hybrid DFT (HSE06) run on HfO4Si in I4_1/amd, silicon–silicon complex (Si_Hf–Si_Hf), q = +1, S = 1/2, approximately C1 symmetry finished: total net spin on hafnium atoms = -0.01 electrons, total net spin on oxygen atoms = 1.01 electrons, total net spin on silicon atoms = -0.01 electrons
PBEsol on HSE06 geometries run on polar orthorhombic HfO2 in Pca2_1, nitrogen–nitrogen complex (N_O–N_O), net charge +1, electron spin 1/2, host O sites with 3 bonds to Hf averaging 2.10 Å and 3 averaging 2.10 Å, symmetry close to C1 (remark: the electron may be partly the host's own) finished: total net spin on hafnium atoms = 0.10 electrons, total net spin on nitrogen atoms = 0.80 electrons, total net spin on oxygen atoms = 0.11 electrons
hybrid DFT (HSE06) run on ordered Hf0.5Zr0.5O2 in Pc, vacancy–tungsten complex (v_O–W_Hf), polar orthorhombic phase, alternating Hf/Zr (001) layers, charge state +1, S = 1/2, O site coordinated by 2 Hf and 2 Zr (average distance 2.19 Å), approximately C1 symmetry finished: total net spin on hafnium atoms = 0.00 electrons, total net spin on oxygen atoms = 0.18 electrons, total net spin on tungsten atoms = 0.84 electrons, total net spin on zirconium atoms = -0.02 electrons